First-principles data

1. gaseous Y(MeCp), name: (methylcyclopentadienyl)yttrium: ωB97M-V without VV10//ωB97X-D3(BJ) (remark: a ground state's spin is unsure) net dipole moment 1.29 D
2. gaseous ZnMe(OtBu): PBE0-D3(BJ) permanent electric dipole moment 1.27 D, orbital energy of the HOMO -7.14 eV, calculated HOMO-LUMO separation 6.64 eV, ZPE correction to the electronic energy 421.8 kJ/mol, standard molar entropy at 298 K 423 J/(mol K), harmonic wavenumber of the most intense infrared absorption 1232 1/cm